| Compound | Symmetry | Case | Functional | Remark | Result |
|---|---|---|---|---|---|
| rhombohedral YOF | R-3m, No. 166 | Na in an interstitial position | r2SCAN meta-GGA | this charge state isn't settled | closest sodium–fluorine distance, charge state -1 2.25 Å |
| CaF2 | Fm-3m | interstitial Na | r2SCAN meta-GGA | this charge state isn't settled | closest sodium–fluorine distance, charge state 0 2.26 Å |